First-principles data

We ran r2SCAN+rVV10 on P6/mmm YCu5(10-10) on Pmmn TaNi3(001) and found that its work of separation is 3.80 J/m², its shortest distance across is 2.40 Å and its contact potential is -1.55 eV.
When P-3m1 Ag2BaS2(0001) grown on P6_3/mmc WSe2(0001) is calculated with r2SCAN+rVV10, the work of separation is 0.488 J/m², the shortest distance across is 2.90 Å and the interface dipole is 0.401 eV.
We ran r2SCAN+rVV10 on F-43m BeTe(110) on I4/mmm Ba2ZnN2(101), fit 3 and found that its work of separation is 0.336 J/m², its shortest distance across is 3.64 Å and its interface dipole is 2.02 eV.
We ran r2SCAN+rVV10 on Pmmn Cu3Al(100) grown on P-3m1 Co2AlSi2(0001) and found that its work of separation is 2.75 J/m², its shortest distance across is 2.20 Å and its contact potential is -0.165 eV.
We ran r2SCAN+rVV10 on R-3m Bi3Se4(0001) grown on Pm-3m Cu3Au(110) and found that its work of separation is 1.65 J/m², its shortest distance across is 2.42 Å and its contact potential is 0.206 eV.
We ran r2SCAN+rVV10 on Pn-3m SiC2N4(110) grown on P4_2/mnm SnO2(100), lattice match 3 and found that its work of separation is 0.876 J/m², its shortest distance across is 1.66 Å and its interface dipole is -0.957 eV.
We ran r2SCAN+rVV10 on P42/mnm TaO2(100) on P-3c1 Mg4Nb2O9(0001) (remark: this method failed a lab check: work of separation) and found that its work of separation is 0.691 J/m².
When Fd-3m NdMg2(111) grown on P-6m2 WC(10-10), lattice match 2 is calculated with r2SCAN+rVV10, the work of separation is 3.48 J/m², the shortest distance across is 2.22 Å and the contact potential is -2.19 eV.